| formula | theory | shortest bond from adsorbate C to surface Ir [Å] | C-C bond length within the adsorbate [Å] | C-H bond length within the adsorbate [Å] |
|---|---|---|---|---|
| Ir(111) with adsorbed CH3C | rev-vdW-DF2 | 2.02 | 1.49 | 1.10 |